ordered Mg0.5Zn0.5Te, film with its surfaces parallel to the (110) planes, about 11 Å thick, with selenium in place of the outermost tellurium by HISS => computed smallest direct gap 2.966 eV
ThCr2Si2-type HoFe2Si2 by DFT (PBEsol) => net magnetic moment 0.86 μB per atom
Sc6TeO12 (space group R-3), indium replacing scandium, 1/12 substitution by HSE06 hybrid DFT => computed widest gap near the Fermi level 5.343 eV, computed gap between filled and empty levels 5.343 eV
Ti3CuZn2 (110) (space group P4/mmm), 5.9 Å slab by N12 => density of states within about 0.2 eV of the Fermi level 1.401 states/eV per atom
TaMo3Se6Te2 (space group Cm), neutral tellurium antisite on the molybdenum site (site 1 of 3), 24-atom supercell by r2SCAN+rVV10 (remark: doubtful: the average over energy may be far from the value at the Fermi level itself, and can even change the other way) => density of states within about 0.4 eV of the Fermi level 0.223 states/eV per atom
BaLa2Co (space group R3m) by WC => density of states within about 0.4 eV of the Fermi level 1.012 states/eV per atom
TaCo4Cu (space group F-43m) by v2-sregTM => density of states within about 0.4 eV of the Fermi level 1.046 states/eV per atom, spin polarisation near the Fermi level -40.82 %, largest spin moment on one atom 1.082 μB
Mg9AlPd4Cu2 (space group Cm), dopant pair: middle by DFT-LDA => density of states within about 0.4 eV of the Fermi level 0.334 states/eV per atom